Computed values

formula  space group  method  calculated E_g,dir − E_g (G0W0, no excitonic effects) [eV]
Zr₃WN₆  Cmc2₁  G0W0@r2SCAN  0.32
Rb3YF6  I4/mmm  G0W0@r2SCAN  0.02
Cd2WMoO8  I-4  G0W0@r2SCAN  0.05
GaTeCl  Pnnm  G0W0@r2SCAN  0.02